Calculated properties

A Zn atom (bonded to 3 O; to 4 O without the defect; 1.71 Å from the defect) at an O vacancy (charge 0; the missing O was bonded to 2 In and 1 Zn; nearest metals Zn at 1.7 Å, In at 2.1 Å, In at 2.5 Å, Zn at 2.7 Å and In at 3.0 Å) in amorphous In-Zn-O with In:Zn = 5:1 was studied in r2SCAN (remark: such values missed their lab check; a learned potential made the glass; it may ionize in a larger cell; the sign means little, as η is near 1), where its ⁶⁷Zn quadrupole coupling constant (C_Q) equals -8.9 MHz and its quadrupolar asymmetry parameter η$_{Q}$ equals 0.94. Within ωB97M-V/C-PCM//B3LYP-D4, the cleavage of the Si–N bond by HF in water for the SiF$_{3}$-NHBH$_{2}$ cluster model of SiBN (3 additional explicit H₂O, etchant at 1 mol L⁻¹, associative reaction path) (remark: this method missed its lab check) is found to have a free energy of the pre-reaction complex with respect to the isolated reactants at 25 °C of 31.3 kJ mol⁻¹, a G(TS1) − ΣG(isolated reactants) at 25 °C (Si–F bond formation and 2 H transfers) of 39.4 kJ mol⁻¹, a G(first intermediate, adduct) − G(separated reactants) at 25 °C of 22.5 kJ mol⁻¹, a ΔG(TS2, 2 H transfers) vs. separated reactants at 25 °C of 54.9 kJ mol⁻¹, a G$_{rel}$ of intermediate 2 (adduct, 25 °C, reference: reactants at infinite separation) of 21.9 kJ mol⁻¹ and a product-complex free energy at 25 °C, referenced to the free reactants of -26.0 kJ mol⁻¹.